We ran PET-OMAD-S (machine-learned potential) on Sc$_2$V$_2$AlGaAs$_2$ (Pm) (1 + 1 superlattice) and found that its bulk elastic modulus is 115 GPa.
When LaPd$_2$Ga$_2$ (P4/nmm) is calculated with r²SCAN, the density of states N(E) averaged over approximately E$_F$ ± 0.4 eV is 0.650 states/eV per atom.
We ran GGA-PBEsol on BaSrMo$_2$O$_6$ (P4/mmm) and found that its ΔE$_f$ is -2.53 eV/atom.
When Ni$_2$SSe (P$\bar{6}$m2) is calculated with MACE-MPA-0 (machine-learned potential), the V/N is 14.5 Å3/atom.
We ran optB86b-vdW on VSe$_2$ (P$\bar{3}$m1) (remark: not the ground state) and found that its total magnetic moment per atom is 0.10 Bohr magnetons per atom.
When AlGaN$_2$ (P3m1) (1 + 1 superlattice) is calculated with GGA-PBE, the orientationally averaged effective hole mass (harmonic average) is 0.652 mₑ.
When TiSnO$_4$ (P$\bar{4}$2$_1$m) (4 + 4 superlattice) is calculated with GGA-PBEsol, the calculated density is 5.652 g cm⁻³, the mean NN distance is 1.976 Å, the unit-cell parameter a is 4.681 Å, the c is 12.37 Å, the average distance from Ti to its 6 nearest neighbors is 1.968 Å and the average distance from Sn to its 6 nearest neighbors is 2.064 Å.
When NaAgCl2 (P4/mmm) (1 + 1 superlattice) is calculated with PET-MAD-S 1.6+D3(BJ) (machine-learned potential), the ΔE$_f$ is -1.42 eV/atom.
We ran GGA-PBE on Ni$_2$GaAl (P4/mmm) and found that its density of states N(E) averaged over approximately E$_F$ ± 0.4 eV is 0.447 states/eV per atom.
When a sheet of SnZnSe2 (two layers, parallel, Se over a hollow) is calculated with HSE03, the calculated E$_g$^dir is 1.213 eV.
When a two-dimensional structure of InTe (two layers, parallel, Te over a hollow) is calculated with PBE+D3(BJ) (remark: doubtful), the E$_{vac}$ − E$_{VBM}$ is 4.96 eV.
When BaSrPt$_2$As$_2$ (P$\bar{6}$m2) (4 + 4 superlattice) is calculated with PET-OMAD-S (machine-learned potential), the V/N is 24.3 Å3/atom.
We ran SevenNet-0 (machine-learned potential) on Sc$_2$In (P6$_3$/mmc) and found that its ΔE$_f$ is -0.42 eV/atom.
When a two-dimensional structure of MoSTe (two layers, turned 180°, S over Te) is calculated with LDA, the bilayer binding energy is 0.104 J m-2.
We ran PBE+D3(BJ) on a two-dimensional structure of TaS$_2$ (two layers, turned 180°, S over Ta) and found that its unit-cell parameter a is 3.306 Å, its mean NN distance is 2.470 Å, its distance between the outermost atomic planes is 9.177 Å and its distance between the centres of the two layers is 6.034 Å.
We ran GGA-PBEsol on TiCrN$_2$ (P4/mmm) (1 + 1 superlattice) and found that its density of states N(E) averaged over approximately E$_F$ ± 0.4 eV is 0.468 states/eV per atom, its spin polarization ratio near the Fermi energy is 15.76 % and its largest local magnetic moment (spin contribution) is 1.997 μB.